First-principles data

compound, symmetry, theory, formation energy per atom [eV atom⁻¹]
tetragonal ZrTaN2, No. 123, PBE, -1.3
monoclinic ordered Hf0.25Zr0.75O2, No. 6, MACE-MPA-0+D3(BJ) (machine-learned potential), -3.6
hexagonal LaAu2, No. 191, PBEsol, -0.8
orthorhombic Hf4CN3, No. 47, PBE, -1.6